Q: What does r²SCAN give for the O atom (of those within 4 Å) whose 1s level changes most at an O vacancy holding one H (charge +1) in am-InGaZnO4 (remark: such values missed their lab check; a learned potential made the glass; some sites aren't minima in HSE06; some sites include a lasting rearrangement of the glass)?
A: The size of the quadrupole coupling C_Q of ¹⁷O (mean over the 7 sites where it's bonded to 2 In, 1 Ga and 1 Zn) is 2.70 MHz, the size of the quadrupole coupling C_Q of ¹⁷O (mean over the 3 sites where it's bonded to 2 In and 2 Zn) is 1.89 MHz, the size of the quadrupole coupling C_Q of ¹⁷O (mean over the 4 sites where it's bonded to 3 In and 1 Zn) is 2.38 MHz, the size of the quadrupole coupling C_Q of ¹⁷O (mean over the 5 sites where it's bonded to 1 In and 2 Ga) is 5.77 MHz, the size of the quadrupole coupling C_Q of ¹⁷O (mean over the 3 sites where it's bonded to 1 In, 2 Ga and 1 Zn) is 2.73 MHz and the size of the quadrupole coupling C_Q of ¹⁷O (mean over the 4 sites where it's bonded to 1 In, 1 Ga and 1 Zn) is 4.86 MHz.

Q: What does LAK on r2SCAN geometries give for the O atom (of those within 4 Å) whose 1s level changes most at interstitial H (charge -1) in amorphous mixed oxide of indium, gallium and zinc in the atomic proportions 2:1:2 (remark: such values missed their lab check; a learned potential made the glass; some sites aren't minima in HSE06; some sites include a lasting rearrangement of the glass; most sites probably have a lower form)?
A: The size of the quadrupole coupling C_Q of ¹⁷O (mean over the 3 sites where it's bonded to 1 In and 3 Zn) is 2.82 MHz.